Hf4CoZn [P4/mmm] was studied in DFT-HSE06, where its calculated band gap equals 0.00 eV.